Computed values

Crystal  Symmetry  System  Theory  Result
NaPb4CuTe5  I-4  -  hybrid DFT (HSE06)  calculated least direct gap 1.46 eV
PtTe  R-3m, rhombohedral  -  phonons alone in r²SCAN, at 300 K  mean free path of electrons at 300 K in r2SCAN 9.7 nm
Cs2Ag3BH4  R3m  -  r²SCAN+rVV10  width of the clear window above the lowest plasmon 0.14 eV; width of the hyperbolic range of photon energy 0.76 eV; chroma C* 13; lightness L* 67; redness a* -2; yellowness b* 13
Li3CuNb4O8  P6_3/mmc, hexagonal  -  hybrid DFT (HSE06)  calculated band gap 2.39 eV
Heusler LuPd2In  -  -  DFT (PBEsol)  energy of formation -0.85 eV/atom
Tc2Pd4N  P3m1, trigonal  -  DFT (r2SCAN)  net moment 0.00 μB/atom
SrCaNCl  R3m, rhombohedral  -  hybrid DFT (HSE06)  calculated band gap 3.18 eV
VWO5(OH)  P1, triclinic  -  hybrid DFT (HSE06)  calculated band gap 3.39 eV
BaSbS2I  Cmcm, orthorhombic  -  hybrid DFT (HSE06)  calculated band gap 1.95 eV
Pd6Pt9P2  R-3, rhombohedral  -  DFT (r2SCAN)  energy of formation -0.21 eV/atom
PbTiOF4  C2, monoclinic  -  r²SCAN+rVV10  net moment 0.00 μB/atom
Na3VOS3  R3m, rhombohedral  gap: G0W0  the Bethe-Salpeter equation (on r²SCAN's bands)  binding energy of the lowest singlet exciton by the Bethe-Salpeter equation 0.485 eV; height of the first bright exciton above the lowest singlet 0.000 meV; separation of the lowest singlet from the first that isn't dark 0.000 meV; total oscillator strength of the first bright exciton 0.85 per nm³; best-polarised oscillator strength of the first bright exciton 1.3 per nm³; height of the lowest singlet exciton above the lowest triplet 184.6 meV
TaSbO4  Pna2_1, orthorhombic  -  DFT (r2SCAN)  static permittivity 67.2
Lu2NBr2  R-3m, rhombohedral  -  r²SCAN, from the Fermi surface  mean plasma frequency 3.37 eV
delafossite silver iron oxide  R-3m, rhombohedral  -  DFT (r2SCAN)  hole mass in the heaviest direction 1.805 mₑ; holes' distance to the next band at their edge 0.38 eV
Rb2CuTaSe4  Fddd  -  r²SCAN+rVV10 with independent particles and HSE06's gap, at 589 nm  birefringence at 589 nm, if that lies below the direct gap 0.233; refractive index at 589 nm, if that lies below the direct gap 2.40